DFT results

AuCu2GaS4 in I-42m, -1% biaxial strain in the (001) plane; DFT-HSE06; D(E) averaged from about 0.2 eV below to about 0.2 eV above E$_{F}$: 0.520 states/eV per atom
Hf$_{2}$NbGe$_{2}$ in P4/mbm; DFT-r2SCAN; D(E) averaged from about 0.2 eV below to about 0.2 eV above E$_{F}$: 0.401 states/eV per atom
NiS$_{2}$F$_{2}$ in C2/m; OFR2; D(E) averaged from about 0.2 eV below to about 0.2 eV above E$_{F}$: 0.479 states/eV per atom; spin polarisation in the vicinity of the Fermi level: -50.68 %; highest spin magnetic moment among all atomic sites: 1.612 μB
distrontium iridium tetroxide (Sr$_{2}$IrO$_{4}$) in I4/mmm, at 15 GPa; DFT (LDA); D(E) averaged from about 0.2 eV below to about 0.2 eV above E$_{F}$: 0.436 states/eV per atom
La$_{2}$Cu$_{6}$In in P$\bar{3}$m1; DFT-r2SCAN; D(E) averaged from about 0.2 eV below to about 0.2 eV above E$_{F}$: 0.514 states/eV per atom
SrNiPb$_{2}$ in Cmcm, at 3 GPa; TM; D(E) averaged from about 0.2 eV below to about 0.2 eV above E$_{F}$: 0.575 states/eV per atom
Ru$_{2}$CuAl$_{6}$ in C2/m, under uniaxial strain of +1.2% in the [100] direction; DFT-r2SCAN; D(E) averaged from about 0.2 eV below to about 0.2 eV above E$_{F}$: 0.191 states/eV per atom; energy difference ΔE with respect to the unstrained lattice: 1.202 meV/atom; axial stress under uniaxial loading (tensile positive): 2.370 GPa
Y$_{2}$TaAs$_{3}$O in Immm; DFT-PBEsol; D(E) averaged from about 0.2 eV below to about 0.2 eV above E$_{F}$: 0.173 states/eV per atom; Voigt–Reuss–Hill shear modulus: 40.49 GPa; Young's modulus (Voigt–Reuss–Hill average): 108.1 GPa; ν$_{H}$: 0.335; polycrystalline longitudinal sound velocity: 4.877 km s⁻¹; polycrystalline transverse sound velocity: 2.430 km s⁻¹